MACE-MPA-0+D3(BJ) (machine-learned potential) run on Na2ZnPbO4 (C2221) (remark: without LO-TO splitting) finished: top optical phonon = 586 cm-1
LDA (VWN) run on L10 NiFe (P4/mmm) finished: net moment = 1.55 μB/atom; vs measured: Fe0.5Ni0.5 (alloy, Fm-3m): saturation moment per atom 1.56 μB (single crystal, 300 K, disordered, volume magnetization)
DFT-PBE run on Cd4Zn4STe7 (Cm), +1% biaxial strain in the (100) plane finished: lattice constant a = 19.26 Å, lattice constant b = 4.499 Å, lattice constant c = 15.05 Å, density = 5.358 g/cm³, mean distance to the nearest neighbour = 2.665 Å, shortest distance from Zn to its first shell of neighbours = 2.405 Å
DFT-PBEsol run on NiAl5 (C2/m) finished: volume = 14.6 Å³/atom
DFT-PBE run on WPdSi (Pnma) finished: longest distance from W to its first shell of neighbours = 3.306 Å
PBEsol0 run on S (P3121) finished: theoretical band gap = 4.29 eV; vs measured: S (Fddd): band gap 2.5 eV
MACE-MPA-0+D3(BJ) (machine-learned potential) run on In2Ga2AsSb3 (R3m) finished: energy of formation = -0.10 eV/atom
DFT-PBE run on Hf2Si3C4Ge (R3m) finished: theoretical band gap = 0.00 eV
GW (G0W0 from PBE) run on Al5BN6 (P3m1) finished: theoretical band gap = 5.73 eV
DFT-PBE run on Ca3Fe2O6 (I4/mmm), on the lattice of Sr3Fe2O6 finished: density of states within about 0.4 eV of the Fermi level = 0.342 states/eV per atom, spin polarisation near the Fermi level = -58.99 %, largest spin moment on one atom = 3.454 μB
PET-OMat-S (machine-learned potential) run on MnCo7 (Cmm2) finished: volume = 10.9 Å³/atom
MACE-MPA-0 (machine-learned potential) run on GaIn3As3Sb (Pmm2) finished: energy of formation = -0.21 eV/atom